Simulation summary

DD-PBE0 on HSE06 geometries gives Bi substituting for Si in sinoite (Si2N2O) (charge 0, spin 1/2, about C1 symmetry, nucleus: Si with 1 O at 1.61 Å and 3 N at 1.68 to 1.75 Å, 4.83 Å from the atom with the most spin) (remark: the isotropic part lacks core polarization) an isotropic ²⁹Si hyperfine coupling a of 7.75 MHz and an axial ²⁹Si hyperfine coupling b (A∥ = a + 2b) of -1.32 MHz.
PBEsol on HSE06 geometries predicts that Pt substituting for Si in 4H-SiC (P6_3mc) (4H polytype, charge -1, spin 3/2, on the hexagonal site of Si, about C3v symmetry, nucleus: Si with 4 C at 1.84 to 1.90 Å, 3.11 Å from the atom with the most spin, mean of 3 alike) (remark: the isotropic part lacks core polarization) has an isotropic ²⁹Si hyperfine coupling a of -4.89 MHz and an axial ²⁹Si hyperfine coupling b (A∥ = a + 2b) of -0.48 MHz.
PBEsol on HSE06 geometries gives W on Si's site in diamond cubic Si (Fd-3m) (charge -1, spin 1/2, about D2d symmetry, nucleus: Si with 4 Si at 2.35 to 2.36 Å, 3.87 Å from the atom with the most spin, mean of 4 alike) (remark: the isotropic part lacks core polarization) an isotropic ²⁹Si hyperfine coupling a of -48.6 MHz and an axial ²⁹Si hyperfine coupling b (A∥ = a + 2b) of -2.40 MHz.
HSE predicts that Al on Si's site next to B on Si's site in beta-Si3N4 (P63/m) (charge -1, spin 1/2, about Cs symmetry, nucleus: Si with 4 N at 1.73 to 1.74 Å, 3.39 Å from the atom with the most spin, mean of 2 alike) (remark: the isotropic part lacks core polarization) has an isotropic ²⁹Si hyperfine coupling a of 2.72 MHz and an axial ²⁹Si hyperfine coupling b (A∥ = a + 2b) of -0.48 MHz.